At the HSE06 hybrid DFT level, a C atom occupying an Al lattice site neighboring a Ga atom occupying an Al lattice site in α-Al$_{2}$O$_{3}$ (R$\bar{3}$c) (in its lowest form at each charge) (remark: the supercell may bias an open shell's anisotropy; not checked against measurements) shows a formation energy relative to the unstrained crystal at -1.5% hydrostatic volume strain, charge +3, Fermi energy at the valence band edge of 210 meV, a formation energy relative to the unstrained crystal at +1.5% hydrostatic volume strain, charge +3, Fermi energy at the valence band edge of -217 meV, a formation energy at -2% (001) biaxial strain relative to the unstrained crystal, charge state +3, Fermi level at the valence band maximum of 392 meV, a formation energy at +2% (001) biaxial strain relative to the unstrained crystal, charge state +3, Fermi level at the valence band maximum of 132 meV, a ΔE$_{form}$ (-1% strain, uniaxial stress ∥ [100], q = +3, E$_{F}$ at VBM, most stable orientation) of 67 meV and a ΔE$_{form}$ (+1% strain, uniaxial stress ∥ [100], q = +3, E$_{F}$ at VBM, most stable orientation) of 25 meV.
At the HSE06 hybrid DFT level, a Lu atom occupying a Hf lattice site neighboring Li at an interstitial site in baddeleyite-type HfO$_{2}$ (in its lowest form at each charge) (remark: not checked against measurements) shows a ΔE^f (q = 0, hydrostatic, ΔV/V$_{0}$ = -1.5%) of 136 meV, a ΔE^f (q = 0, hydrostatic, ΔV/V$_{0}$ = +1.5%) of -141 meV, a strain-induced shift in formation energy under -2% in-plane biaxial strain on (001), charge state q = 0 of 280 meV, a strain-induced shift in formation energy under +2% in-plane biaxial strain on (001), charge state q = 0 of -278 meV, a formation energy change ΔE$_{form}$ of the defect in charge state 0 (uniaxial stress ∥ [100], -1% strain) of 65 meV and a formation energy change ΔE$_{form}$ of the defect in charge state 0 (uniaxial stress ∥ [100], +1% strain) of -69 meV.
According to HSE06 hybrid DFT, a Ge atom occupying a Si lattice site neighboring interstitial O in alpha-quartz SiO$_{2}$ (in its lowest form at each charge) (remark: not checked against measurements) has a ΔE^f (q = 0, hydrostatic, ΔV/V$_{0}$ = -1.5%) of 54 meV, a ΔE^f (q = 0, hydrostatic, ΔV/V$_{0}$ = +1.5%) of -47 meV, a strain-induced shift in formation energy under -2% in-plane biaxial strain on (001), charge state q = 0 of 85 meV, a strain-induced shift in formation energy under +2% in-plane biaxial strain on (001), charge state q = 0 of -60 meV, a strain-induced shift in formation energy for the lowest-energy defect orientation, uniaxial stress along [100], -1% strain, q = 0 of 13 meV and a strain-induced shift in formation energy for the lowest-energy defect orientation, uniaxial stress along [100], +1% strain, q = 0 of -25 meV.
At the HSE06 hybrid DFT level, Be on Ga's site next to Ca on Ga's site in wurtzite GaN (P63mc) (in its lowest form at each charge) (remark: the pair may not be bound; not checked against measurements) shows a formation energy relative to the unstrained crystal at -1.5% hydrostatic volume strain, charge -2, Fermi energy at the valence band edge of 88 meV, a formation energy relative to the unstrained crystal at +1.5% hydrostatic volume strain, charge -2, Fermi energy at the valence band edge of -95 meV, a formation energy at -2% (001) biaxial strain relative to the unstrained crystal, charge state -2, Fermi level at the valence band maximum of 101 meV, a formation energy at +2% (001) biaxial strain relative to the unstrained crystal, charge state -2, Fermi level at the valence band maximum of -505 meV, a ΔE$_{form}$ (-1% strain, uniaxial stress ∥ [100], q = -2, E$_{F}$ at VBM, most stable orientation) of -64 meV and a ΔE$_{form}$ (+1% strain, uniaxial stress ∥ [100], q = -2, E$_{F}$ at VBM, most stable orientation) of -113 meV.
At the HSE06 hybrid DFT level, Al on a lattice site neighboring Au on a lattice site in diamond cubic Si (Fd$\bar{3}$m) (in its lowest form at each charge) shows a formation energy relative to the unstrained crystal at -1.5% hydrostatic volume strain, charge +1, Fermi energy at the valence band edge of 72 meV, a formation energy relative to the unstrained crystal at +1.5% hydrostatic volume strain, charge +1, Fermi energy at the valence band edge of -73 meV, a change in defect formation energy at -2% biaxial strain in the (001) plane, most favorable orientation, charge state +1, Fermi level at the VBM of 79 meV, a change in defect formation energy at +2% biaxial strain in the (001) plane, most favorable orientation, charge state +1, Fermi level at the VBM of -56 meV, a ΔE$_{form}$ (-1% strain, uniaxial stress ∥ [110], q = +1, E$_{F}$ at VBM, most stable orientation) of 58 meV and a ΔE$_{form}$ (+1% strain, uniaxial stress ∥ [110], q = +1, E$_{F}$ at VBM, most stable orientation) of -63 meV.